Within r2SCAN meta-GGA, Zr3Cu5 in #123 is found to have a shear modulus of 42.9 GPa, a Young's modulus (Y) of 116 GPa, a Poisson's ratio of 0.35, a ρ_calc of 7.78 g/cc, an incompressibility K of 133 GPa and a universal elastic anisotropy (A_U) of 1.4.
LuAlSi in #63 was studied in r2SCAN meta-GGA, where its shear modulus equals 72.7 GPa, its Young's modulus (Y) equals 175 GPa, its Poisson's ratio equals 0.21, its ρ_calc equals 6.94 g/cc, its incompressibility K equals 99.2 GPa and its universal elastic anisotropy (A_U) equals 0.24.
Pd5Cu5B2 in #216 was studied in r2SCAN meta-GGA, where its shear modulus equals 60.4 GPa, its Young's modulus (Y) equals 164 GPa, its Poisson's ratio equals 0.36, its ρ_calc equals 9.95 g/cc, its incompressibility K equals 189 GPa and its universal elastic anisotropy (A_U) equals 0.04.
Within r2SCAN+rVV10, CsGeTaS5 in P-1 is found to have a shear modulus of 13.8 GPa, a Young's modulus (Y) of 34.5 GPa, a Poisson's ratio of 0.25, a ρ_calc of 4.38 g/cc, an incompressibility K of 18.2 GPa and a universal elastic anisotropy (A_U) of 4.1. As measured, it has a density of 4.363 g/cm³ (triclinic, calculated from X-ray cell).
MnPt3Cu in #63 was studied in r2SCAN meta-GGA, where its shear modulus equals 79.6 GPa, its Young's modulus (Y) equals 212 GPa, its Poisson's ratio equals 0.33, its ρ_calc equals 16.4 g/cc, its incompressibility K equals 207 GPa and its universal elastic anisotropy (A_U) equals 0.71.
Within r2SCAN+rVV10, C18H10FeN6Ni in #58 is found to have a shear modulus of 12.5 GPa, a Young's modulus (Y) of 32.4 GPa, a Poisson's ratio of 0.30, a ρ_calc of 1.77 g/cc, an incompressibility K of 23.7 GPa and a universal elastic anisotropy (A_U) of 16.
Within r2SCAN meta-GGA, Mg3Ag4Ga in #166 is found to have a shear modulus of 27.6 GPa, a Young's modulus (Y) of 74.0 GPa, a Poisson's ratio of 0.34, a ρ_calc of 6.82 g/cc, an incompressibility K of 76.9 GPa and a universal elastic anisotropy (A_U) of 4.4.
Within r2SCAN+U, RbMnGaF6 in #149 is found to have a shear modulus of 14.1 GPa, a Young's modulus (Y) of 37.4 GPa, a Poisson's ratio of 0.33, a ρ_calc of 3.53 g/cc, an incompressibility K of 32.4 GPa and a universal elastic anisotropy (A_U) of 1.2.